{"compound": "bare Pt(111)", "system": "one impact of a neutral 14.3 eV Xe atom, incident at 45° from the normal, on a line that passes 1.71 Å from Pt at the top and 0.47 Å from Pt at the top, slab at 0 K, depths below the host's highest atom, negative above it", "method": "r2SCAN molecular dynamics", "remark": "one trajectory, not a mean", "kinetic energy of the slab (at 90.2 fs) [eV]": 1.35, "kinetic energy of the slab (at 108.3 fs) [eV]": 2.46, "kinetic energy of the slab (at 116.3 fs) [eV]": 3.08, "kinetic energy of the slab (at 129.1 fs) [eV]": 4.04, "kinetic energy of the slab (at 168.3 fs) [eV]": 2.74, "kinetic energy of the slab (at 206.7 fs) [eV]": 2.19}
{"compound": "hydroxylated (-111) face of monoclinic-phase HfO2 bearing 2.3 terminal and 2.3 bridging OH groups per square nanometer", "system": "surface Hf atom (bonded to 6 O, and to Cl of the adsorbate; 1.6 Å below the adsorbate-free surface's top heavy atom; one of 2 alike) beside intact adsorbed TaCl5, adsorbed at an areal density of 0.76/nm²", "method": "HSE06 ΔSCF on r2SCAN+rVV10 geometries", "remark": "its lab check passed, but had no case like this; its calibration, in a metal, may not carry over; a bond of the surface opens; less sure for a transition metal in a compound", "core-level Hf 4f7/2 binding energy (from the vacuum level of the adsorbate-free surface, calibrated to one measured line) [eV]": 21.54}
{"compound": "atomic I adsorbed on Mo/Si-terminated tetragonal MoSi2(110)", "method": "optB88-vdW//rev-vdW-DF2", "remark": "the same calculation in rev-vdW-DF2 missed its lab check", "adsorption energy (negative if bound) [eV]": -2.90, "formation energy (against HI(g) and H2(g)) [eV]": -1.82}
{"compound": "TiBr4 + (CH3)2NNH2 → Ti(CH3N(CH3)NH)Br3 + HBr (protonolysis, gas phase)", "method": "transition-state theory with Eckart tunneling on PW6B95-D3(BJ)//ωB97X-D3(BJ)", "remark": "the same calculation in ωB97M-V missed its lab check on rates", "log10 of the rate constant in cm³ molecule⁻¹ s⁻¹ (100 °C, high-pressure limit)": -16.6, "log10 of the rate constant in cm³ molecule⁻¹ s⁻¹ (200 °C, high-pressure limit)": -16.3, "log10 of the rate constant in cm³ molecule⁻¹ s⁻¹ (300 °C, high-pressure limit)": -16.1, "log10 of the rate constant in cm³ molecule⁻¹ s⁻¹ (400 °C, high-pressure limit)": -15.9}